Calculated properties

crystal & space group & system & functional & remark & result \\
\hline
tetragonal rutile SnO₂ & - & Ta-N pair (TaSn–NO), charge state 0 & r²SCAN & such values missed their lab check & initial-state O 1s binding-energy shift from the perfect crystal (mean over 2 atoms 3.9 Å from the defect's centre) -0.11 eV \\
alpha-quartz SiO₂ & - & N-Ge pair (NO–GeSi), charge state -1 & r²SCAN & such values missed their lab check & initial-state O 1s binding-energy shift from the perfect crystal (one atom 3.2 Å from the defect's centre) -0.85 eV; initial-state O 1s binding-energy shift from the perfect crystal (one atom 3.3 Å from the defect's centre) -1.27 eV; initial-state O 1s binding-energy shift from the perfect crystal (one atom 3.4 Å from the defect's centre) -1.28 eV; initial-state Si 2p binding-energy shift from the perfect crystal (one atom 3.5 Å from the defect's centre) -0.97 eV; initial-state Si 2p binding-energy shift from the perfect crystal (one atom 3.6 Å from the defect's centre) -0.95 eV; initial-state O 1s binding-energy shift from the perfect crystal (one atom 3.7 Å from the defect's centre) -0.87 eV \\
monoclinic Ga₂O₃ & - & Te-for-O substitution (TeO), 0 charge state, on the oxygen site with 3 gallium neighbors between 1.84 and 1.94 Å & r²SCAN & such values missed their lab check & initial-state O 1s binding-energy shift from the perfect crystal (mean over 2 atoms 2.8 Å from the defect's centre) -0.20 eV; initial-state O 1s binding-energy shift from the perfect crystal (mean over 2 atoms 2.9 Å from the defect's centre) -0.30 eV; initial-state O 1s binding-energy shift from the perfect crystal (one atom 3.0 Å from the defect's centre) -0.09 eV; initial-state O 1s binding-energy shift from the perfect crystal (one atom 3.1 Å from the defect's centre) 0.05 eV; initial-state O 1s binding-energy shift from the perfect crystal (mean over 2 atoms 3.2 Å from the defect's centre) -0.08 eV; initial-state O 1s binding-energy shift from the perfect crystal (one atom 3.3 Å from the defect's centre) 0.14 eV \\
HfZrO4 & Pc & Al on Zr's site next to Al on Zr's site, polar orthorhombic phase, Hf and Zr in alternate (001) planes, charge -2 & r²SCAN & such values missed their lab check & initial-state O 1s binding-energy shift from the perfect crystal (one atom 3.8 Å from the defect's centre) -0.99 eV \\
bixbyite In₂O₃ & Ia3̄ & vacancy-N pair (VIn–NO), +2 charge state, on the indium site with 6 oxygen neighbors between 2.13 and 2.23 Å & r²SCAN & such values missed their lab check & initial-state O 1s binding-energy shift from the perfect crystal (one atom 1.9 Å from the defect's centre) 3.54 eV; initial-state O 1s binding-energy shift from the perfect crystal (one atom 2.0 Å from the defect's centre) 3.57 eV; initial-state O 1s binding-energy shift from the perfect crystal (one atom 2.5 Å from the defect's centre, the lower in value of 2 sorts there) 0.06 eV; initial-state O 1s binding-energy shift from the perfect crystal (one atom 2.5 Å from the defect's centre, the higher in value of 2 sorts there) 0.21 eV; initial-state O 1s binding-energy shift from the perfect crystal (one atom 3.2 Å from the defect's centre, the lower in value of 2 sorts there) -0.50 eV; initial-state O 1s binding-energy shift from the perfect crystal (one atom 3.2 Å from the defect's centre, the higher in value of 2 sorts there) 1.06 eV \\
m-HfO₂ & - & B at an interstitial site (Bᵢ), charge state +1 & r²SCAN & such values missed their lab check & initial-state O 1s binding-energy shift from the perfect crystal (one atom 3.0 Å from the defect's centre) 0.32 eV; initial-state O 1s binding-energy shift from the perfect crystal (one atom 3.1 Å from the defect's centre) 0.35 eV; initial-state O 1s binding-energy shift from the perfect crystal (one atom 3.5 Å from the defect's centre) 0.51 eV; initial-state O 1s binding-energy shift from the perfect crystal (one atom 4.1 Å from the defect's centre) 0.48 eV; initial-state O 1s binding-energy shift from the perfect crystal (one atom 4.4 Å from the defect's centre) 0.44 eV \\
alpha-Al₂O₃ & R3̄c & Ir-for-Al substitution (IrAl), charge state 0 & r²SCAN & such values missed their lab check & initial-state O 1s binding-energy shift from the perfect crystal (mean over 3 atoms 2.0 Å from the defect's centre, the lower in value of 2 sorts there) 0.25 eV; initial-state O 1s binding-energy shift from the perfect crystal (mean over 3 atoms 2.0 Å from the defect's centre, the higher in value of 2 sorts there) 0.61 eV; initial-state O 1s binding-energy shift from the perfect crystal (mean over 3 atoms 3.2 Å from the defect's centre) 0.01 eV \\
monoclinic ZrO2 & P21/c & vacancy of O next to interstitial H, charge +1, on the O site with 3 Zr at 2.05 to 2.16 Å & r²SCAN & such values missed their lab check; the H fills the vacancy & initial-state O 1s binding-energy shift from the perfect crystal (one atom 2.4 Å from the defect's centre) 0.44 eV; initial-state O 1s binding-energy shift from the perfect crystal (one atom 2.5 Å from the defect's centre) 0.33 eV; initial-state O 1s binding-energy shift from the perfect crystal (mean over 2 atoms 2.7 Å from the defect's centre) 0.24 eV; initial-state O 1s binding-energy shift from the perfect crystal (mean over 2 atoms 2.8 Å from the defect's centre) 0.25 eV; initial-state O 1s binding-energy shift from the perfect crystal (one atom 2.9 Å from the defect's centre) 0.21 eV; initial-state O 1s binding-energy shift from the perfect crystal (mean over 2 atoms 3.0 Å from the defect's centre) 0.18 eV \\
InGaZnO4 & P2/m & Al on Zn's site next to interstitial O, Ga and Zn ordered in rows, charge -1, on the O site with 2 Ga at 1.89 to 1.90 Å and 2 Zn at 1.99 to 2.34 Å & r²SCAN & such values missed their lab check & initial-state O 1s binding-energy shift from the perfect crystal (one atom 1.2 Å from the defect's centre) -1.78 eV; initial-state O 1s binding-energy shift from the perfect crystal (one atom 1.3 Å from the defect's centre) -2.18 eV; initial-state O 1s binding-energy shift from the perfect crystal (one atom 2.4 Å from the defect's centre, the lower in value of 2 sorts there) -0.50 eV; initial-state O 1s binding-energy shift from the perfect crystal (one atom 2.4 Å from the defect's centre, the higher in value of 2 sorts there) -0.22 eV; initial-state O 1s binding-energy shift from the perfect crystal (one atom 2.7 Å from the defect's centre, the lower in value of 2 sorts there) -0.91 eV; initial-state O 1s binding-energy shift from the perfect crystal (one atom 2.7 Å from the defect's centre, the higher in value of 2 sorts there) -0.67 eV \\